Calculated properties

crystal  case  functional  remark  result
pristine Ir(111)  C atom (bonded to 3 H and N; C-N 1.47 Å; one of 5 alike) of intact adsorbed Al(NMe2)3, coverage 0.98 per nm²  RPBE ΔSCF on r²SCAN+rVV10 geometries  not checked against measurements  core-level C 1s binding-energy shift (relative to C bonded to 3 H and N in gaseous Al(NMe2)3, after adding the adsorbate-free surface's work function) -0.66 eV
hydroxylated monoclinic ZrO2(-111), with 4.5 bridging OH per nm²  C atom (bonded to 3 C and Pt) of intact adsorbed Pt(MeCp)Me3, coverage 0.75 per nm²  r²SCAN ΔSCF on r²SCAN+rVV10 geometries  not checked against measurements  core-level C 1s binding-energy shift (relative to C bonded to 3 C and Pt in gaseous Pt(MeCp)Me3) -0.78 eV; initial-state part of the C 1s shift (relative to C bonded to 3 C and Pt in gaseous Pt(MeCp)Me3) 0.20 eV; final-state (screening) part of the C 1s shift (relative to C bonded to 3 C and Pt in gaseous Pt(MeCp)Me3) -0.98 eV
(0001) face of hexagonal-phase La2O3 after hydroxylation, with OH at an areal density of 10.0 nm⁻²  C atom (in C9H24N3Zr; bonded to 3 H and N; one of 3 alike) of the adsorbed product of the step O-H* + Zr(NEtMe)4 → O-Zr(NEtMe)3* + HNEtMe, coverage 0.83 per nm²  PBEsol ΔSCF on r²SCAN+rVV10 geometries  not checked against measurements; one of several forms of this termination; the surface is metastable, as it has a lower form; the product may have lower forms; a little less sure, as it converged slowly  shift in C 1s binding energy from C bonded to 3 H and N in gas-phase Zr(NEtMe)4 (mean over 4 atoms) -1.51 eV
pristine Pt(111)  C atom (in CH3; bonded to 3 H, and to Pt of the surface) of the adsorbed product of the step AlMe2(OiPr) → AlMe(OiPr)* + Me*, coverage 0.94 per nm²  PBEsol ΔSCF on r²SCAN+rVV10 geometries  not checked against measurements; the program warned about the relaxation's electronic state; the product may have lower forms  C 1s core-level shift vs. C bonded to 3 H and Al in gaseous AlMe2(OiPr) (adsorbate-free surface work function added) -0.90 eV